Task: estimate the DFT (r2SCAN) result for monoclinic MoRh₆Pt₂ (space group C2/m).
Answer: D(EF) 0.99 per eV per atom